Computed values

Compound; Method; Result
R3m MoS2(0001) on P63mc BeO(0001)A; r²SCAN+rVV10; "work per unit area to separate the interface into two free surfaces 0.397 J/m2; shortest distance across the interface 3.02 Å; dipole potential step across the interface -0.0431 eV"
film of cubic CsH (111) on orthorhombic RbO (011), fit 3; r²SCAN+rVV10; "work per unit area to separate the interface into two free surfaces 0.290 J/m2; shortest distance across the interface 2.74 Å; dipole potential step across the interface 0.222 eV"
film of cubic CeO₂ (111) on hexagonal Si₃N₄ (0001); r²SCAN+rVV10; "work per unit area to separate the interface into two free surfaces 3.02 J/m2; shortest distance across the interface 1.66 Å; dipole potential step across the interface -1.53 eV"
Fm-3m NdTe(100) on Fm-3m TaN(100); r²SCAN+rVV10; "work per unit area to separate the interface into two free surfaces 1.11 J/m2; shortest distance across the interface 2.46 Å; contact potential difference Φ(NdTe) − Φ(TaN) 0.317 eV"